Computed values

Formula; Functional; ρ_calc [g/cm3]; Energy relative to the most stable decomposition products [meV/atom]; Cohesive energy of the solid [eV/atom]
cubic CdO₂; r2SCAN meta-GGA; 6.39; 177; 2.92